## elementary step RuF5(ads) → RuF4(ads) + F(ads) on CsCl-structured RuSi(110) terminated by both Ru and Si, at Ru precoverage of 16.5 nm⁻², 0.97 nm² cell
rev-vdW-DF2 results
Ru-F distance in the transition state (breaking bond): 2.69 Å
magnitude of the transition state's imaginary frequency (rigid slab): 136 cm-1
net Bader charge on the adsorbate in the transition state: -1.58 e
zero-point correction to the forward barrier: -0.04 eV